AlN [P63mc], wurtzite structure, in shear on (0001) along [1-100], other stresses relaxed | DFT-PBEsol | true shear stress (at 1.4% shear strain) 1.55 GPa | true shear stress (at 3.5% shear strain) 3.86 GPa | true shear stress (at 7% shear strain) 7.51 GPa | true shear stress (at 10.5% shear strain) 10.8 GPa | true shear stress (at 14% shear strain) 13.5 GPa | true shear stress (at 17.5% shear strain) 15.7 GPa
InP [F-43m], ordered alloy with S on 1 of 8 P sites, neutral In8P7S cell of symmetry F-43m, in shear on (111) along [11-2], other stresses relaxed | DFT (r2SCAN) | true shear stress (at 42% shear strain) 3.09 GPa | true shear stress (at 43.9% shear strain) 3.11 GPa | true shear stress (at 45.5% shear strain) 3.10 GPa | true shear stress (at 47.2% shear strain) 3.00 GPa | true shear stress (at 49% shear strain) 2.80 GPa
molybdenum disilicide [I4/mmm, no. 139], C11b crystal, (110)[1-11] shear loading, hydrostatic confining pressure held at 8 GPa, other stresses relaxed, stress and strain exclude the hydrostatic preload | DFT (r2SCAN) | true shear stress (at 21% shear strain) 32.9 GPa | true shear stress (at 24.5% shear strain) 34.3 GPa | true shear stress (at 28% shear strain) 33.9 GPa | true shear stress (at 31.5% shear strain) 31.3 GPa
Nb [Im-3m], in shear on (001) along [100], other stresses relaxed | RPBE | true shear stress (at 1.4% shear strain) 0.22 GPa | true shear stress (at 3.5% shear strain) 0.52 GPa | true shear stress (at 7% shear strain) 0.93 GPa | true shear stress (at 10.5% shear strain) 2.38 GPa | true shear stress (at 14% shear strain) 4.21 GPa | true shear stress (at 17.5% shear strain) 6.14 GPa
silica [P3121, no. 152], trigonal α-quartz lattice, (01-11)[-12-1-3] shear loading, other strains unconstrained | DFT-PBEsol (remark: the indices depend on the axes' setting, which may be turned 180° about c from the usual one) | true shear stress (at 21% shear strain) 6.35 GPa | true shear stress (at 24.5% shear strain) 7.76 GPa | true shear stress (at 28% shear strain) 9.22 GPa | true shear stress (at 31.5% shear strain) 10.6 GPa | true shear stress (at 35% shear strain) 12.0 GPa | true shear stress (at 38.5% shear strain) 13.2 GPa
ruthenium aluminide [Pm-3m, no. 221], pure shear stress on the (110) plane in the [1-10] direction | RPBE | true shear stress (at 21% shear strain) 15.7 GPa | true shear stress (at 22.5% shear strain) 16.2 GPa | true shear stress (at 23.5% shear strain) 16.1 GPa | true shear stress (at 24.5% shear strain) 15.6 GPa | true shear stress (at 28% shear strain) 13.4 GPa
Al [Fm-3m], in shear on (111) along [11-2], other stresses relaxed | DFT-PBEsol | true shear stress (at 1.4% shear strain) 0.41 GPa | true shear stress (at 3.5% shear strain) 1.01 GPa | true shear stress (at 7% shear strain) 1.96 GPa | true shear stress (at 10.5% shear strain) 2.59 GPa | true shear stress (at 14% shear strain) 3.03 GPa
alumina [R-3c, no. 167], corundum-type, under pure shear stress along [0-111] on (01-12) | DFT-PBEsol | true shear stress (at 1.4% shear strain) 2.46 GPa | true shear stress (at 3.5% shear strain) 6.19 GPa | true shear stress (at 7% shear strain) 12.4 GPa | true shear stress (at 10.5% shear strain) 18.4 GPa | true shear stress (at 14% shear strain) 23.9 GPa | true shear stress (at 17.5% shear strain) 28.5 GPa
silicon [Fd-3m, no. 227], ordered alloy formed by replacing 1 out of every 16 Si atoms with Be, neutral Si15Be supercell, space group F-43m, (111)[11-2] shear, all other stress components relaxed | RPBE | true shear stress (at 21% shear strain) 6.29 GPa | true shear stress (at 24.5% shear strain) 6.75 GPa | true shear stress (at 28% shear strain) 6.93 GPa | true shear stress (at 31.5% shear strain) 7.14 GPa | true shear stress (at 33.8% shear strain) 7.21 GPa | true shear stress (at 35% shear strain) 7.21 GPa
platinum [Fm-3m, no. 225], pure shear stress on the (110) plane in the [001] direction | DFT-PBEsol (remark: sensitive to the electronic smearing; past the first instability in r2SCAN) | true shear stress (at 7% shear strain) 4.78 GPa | true shear stress (at 10.5% shear strain) 6.48 GPa | true shear stress (at 14% shear strain) 7.61 GPa | true shear stress (at 15.8% shear strain) 7.88 GPa | true shear stress (at 17.5% shear strain) 7.99 GPa | true shear stress (at 21% shear strain) 7.70 GPa
lanthanum oxide [P-3m1, no. 164], A-type structure, in shear on (10-11) along [-12-10], other stresses relaxed | RPBE (remark: the indices depend on the axes' setting, which may be turned 180° about c from the usual one) | true shear stress (at 1.4% shear strain) 0.13 GPa | true shear stress (at 3.5% shear strain) 0.31 GPa | true shear stress (at 7% shear strain) 0.65 GPa | true shear stress (at 10.5% shear strain) 1.10 GPa | true shear stress (at 14% shear strain) 1.59 GPa | true shear stress (at 17.5% shear strain) 2.08 GPa
cadmium telluride [F-43m, no. 216], pure shear stress on the (111) plane in the [11-2] direction | DFT (r2SCAN) | true shear stress (at 56% shear strain) 1.92 GPa
molybdenum [Im-3m, no. 229], pure shear stress on the (123) plane in the [11-1] direction | RPBE | true shear stress (at 21% shear strain) 16.3 GPa | true shear stress (at 24.5% shear strain) 16.6 GPa | true shear stress (at 26.2% shear strain) 16.4 GPa | true shear stress (at 28% shear strain) 15.6 GPa
ZrO2 [P42/nmc], tetragonal structure, in shear on (010) along [100], other stresses relaxed | RPBE (remark: past the first instability in r2SCAN) | true shear stress (at 10.5% shear strain) 13.4 GPa | true shear stress (at 12.2% shear strain) 14.9 GPa | true shear stress (at 13.1% shear strain) 15.5 GPa | true shear stress (at 14% shear strain) 15.3 GPa | true shear stress (at 17.5% shear strain) 8.60 GPa
C [Fd-3m], in shear on (001) along [110], other stresses relaxed | DFT (r2SCAN) (remark: past the first instability in r2SCAN) | true shear stress (at 21% shear strain) 93.7 GPa | true shear stress (at 21.5% shear strain) 93.4 GPa | true shear stress (at 21.9% shear strain) 91.9 GPa | true shear stress (at 22.3% shear strain) 91.7 GPa
tungsten disilicide [I4/mmm, no. 139], C11b, [1-11](110) shear, all other σij = 0 | DFT (r2SCAN) | true shear stress (at 21% shear strain) 30.1 GPa | true shear stress (at 24.5% shear strain) 30.7 GPa | true shear stress (at 28% shear strain) 29.9 GPa